| Formula | Space group | Case | Functional | Volume [Å³ per atom] |
|---|---|---|---|---|
| FeNiB2 | Pmn21 | -1.5% uniaxial strain along [100] | CHGNet 0.3.0 (machine-learned potential) | 8.0 |
| pyrite-type CdSe2 | Pa-3 | - | DFT-PBEsol | 24.1 |